formula; symmetry; method; result
Mn3IrCu3Te; C2/m; r2SCAN; bulk modulus K 121 GPa
Mg2P2O6·10H2O; Cm; r2SCAN+rVV10; "rigidity modulus 14 GPa; Young's modulus of elasticity 38 GPa"